K<sub>7</sub>NbAs<sub>4</sub> [Pmn2<sub>1</sub>], neutral K vacancy (VK) (3-fold site), 24-atom cell, chemical potentials of the pure elements by PBEsol → E<sub>f</sub> 1.27 eV
Ge<sub>4</sub>SSe<sub>3</sub> [Pc], neutral Ge vacancy (VGe) (site 2 of 4), 32-atom cell, chemical potentials of the pure elements by PET-OMat-S (machine-learned potential) (remark: doubtful: it includes the strain energy of another functional's geometry) → E<sub>f</sub> 1.10 eV
LaAlTa<sub>2</sub>O<sub>8</sub> [Cm], neutral O vacancy (VO) (site 4 of 8), 48-atom cell, chemical potentials of the pure elements by r2SCAN → E<sub>f</sub> 6.97 eV
HfTi2O6 [P1], neutral O vacancy (site 3 of 6), 36-atom cell, from the pure elements by HSE06 → E<sub>f</sub> 4.32 eV
Ti4AlSnC2 [P-6m2], neutral Al vacancy, 32-atom cell, from the pure elements by rev-vdW-DF2 (remark: doubtful: it includes the strain energy of another functional's geometry) → E<sub>f</sub> 2.95 eV
FePd2Ni5 [I4/mmm], neutral Ni vacancy (next to 4 Fe and 8 Ni), 32-atom cell, from the pure elements by HSE06 (remark: doubtful: it includes the strain energy of another functional's geometry) → E<sub>f</sub> 1.09 eV
TiNbCSn [P-3m1], neutral Nb antisite on the Ti site (NbTi), 32-atom cell, chemical potentials of the pure elements by r2SCAN → E<sub>f</sub> 0.63 eV
Y<sub>6</sub>AsSe<sub>5</sub> [C2/m], neutral O in an interstitial position (O<sub>i</sub>), 36-atom cell, chemical potentials of the pure elements by HSE06 (remark: doubtful: it includes the strain energy of another functional's geometry) → E<sub>f</sub> -4.26 eV
YLuNb2O8 [P2], neutral O vacancy (site 4 of 4), 24-atom cell, from the pure elements by LAK (remark: doubtful: it includes the strain energy of another functional's geometry) → E<sub>f</sub> 6.20 eV
Ti<sub>3</sub>Ta<sub>2</sub>Ru<sub>4</sub>Co [P4mm], neutral Ti antisite on the Ta site (TiTa) (site 1 of 2), 40-atom cell, chemical potentials of the pure elements by r²SCAN+SOC → E<sub>f</sub> -1.02 eV
Ga<sub>6</sub>PAs<sub>2</sub>Sb<sub>3</sub> [P1], neutral Ga vacancy (VGa) (site 2 of 6), 24-atom cell, chemical potentials of the pure elements by PBEsol (remark: doubtful) → E<sub>f</sub> 1.70 eV
TaW3S4Se4 [Imm2], neutral Ta interstitial, 24-atom cell, from the pure elements by rev-vdW-DF2 (remark: doubtful: it includes the strain energy of another functional's geometry) → E<sub>f</sub> 1.29 eV
HfZr<sub>2</sub>TiO<sub>8</sub> [C2/m], neutral Hf antisite on the Zr site (HfZr), 36-atom cell, chemical potentials of the pure elements by r²SCAN+rVV10 → E<sub>f</sub> -0.25 eV
ruthenium triiodide (RuI<sub>3</sub>) [P-31m], neutral I vacancy (VI), 24-atom supercell, I-rich conditions by r²SCAN+D3(BJ) (remark: doubtful: the reference from which the result counts may be unsound) → E<sub>f</sub> 2.11 eV
In2GaTeSe2, neutral In vacancy (site 1 of 4) in a sheet, 36-atom cell, from the pure elements by MACE-MPA-0 (machine-learned potential) → E<sub>f</sub> 2.44 eV
Cr2S3Se [P3m1], neutral Se vacancy, 24-atom cell, from the pure elements by rVV10 (remark: doubtful) → E<sub>f</sub> 1.54 eV
Ga2AlAs3 [P21], neutral As vacancy (next to 1 Al and 3 Ga), 72-atom cell, from the pure elements by PET-OMAD-S (machine-learned potential) → E<sub>f</sub> 3.06 eV
Ba<sub>3</sub>YNb<sub>2</sub>O<sub>9</sub> [P-3m1], neutral Ba vacancy (VBa) (site 1 of 2), 30-atom cell, chemical potentials of the pure elements by PBEsol → E<sub>f</sub> 3.44 eV
AgPd<sub>2</sub>AuO<sub>4</sub> [P2/m], neutral Ag antisite on the Pd site (AgPd) (6-fold site), 24-atom cell, chemical potentials of the pure elements by r²SCAN+rVV10 → E<sub>f</sub> 1.70 eV
ScNi4Cu [F-43m], neutral Cu vacancy, 24-atom cell, from the pure elements by optB88-vdW (remark: doubtful: it includes the strain energy of another functional's geometry) → E<sub>f</sub> 1.31 eV
TiSi<sub>7</sub>C<sub>8</sub> [Cm], neutral Ti self-interstitial (Ti<sub>i</sub>), 64-atom cell, chemical potentials of the pure elements by r2SCAN (remark: doubtful: the cell isn't fully relaxed) → E<sub>f</sub> 4.72 eV
Hf2ZrIrAu2Al3 [Amm2], neutral Hf-on-Al antisite (site 2 of 2), 36-atom cell, from the pure elements by r²SCAN+SOC (remark: doubtful: it includes the strain energy of another functional's geometry) → E<sub>f</sub> 1.19 eV
Tl2PbHfS4 [C2/c], neutral Hf-on-Pb antisite, 32-atom cell, from the pure elements by MACE-MPA-0 (machine-learned potential) → E<sub>f</sub> -0.82 eV
HfTa5N6 [P-3m1], neutral N vacancy (site 1 of 3), 48-atom cell, from the pure elements by r²SCAN+D3(BJ)-ATM → E<sub>f</sub> 3.55 eV